[DFT-r2SCAN] Hf3TiNb2N6 (C2/m), (100) surface, 6.7 Å film: D(E) averaged from about 0.2 eV below to about 0.2 eV above E_F = 0.376 states/eV per atom
[DFT-r2SCAN] (100) Zr2Ti2NbN5 surface (C2/m, monoclinic), 13.4 Å thick: D(E) averaged from about 0.2 eV below to about 0.2 eV above E_F = 0.427 states/eV per atom